An F atom (bonded to Ta of the surface) of reacted CF (split into C (on N and Ta) and F (on Ta)) on bare cubic TaN(100), distorted (coverage 0.65 per nm²) was studied in r2SCAN+rVV10 (remark: the thin slab distorts; the surface is metastable, as it has a lower form; other products may be lower), where its F(adsorbate)-Ta(surface) bond distance equals 1.91 Å and its height along the surface normal, measured from the adsorbate-free slab's topmost heavy atom equals 1.4 Å.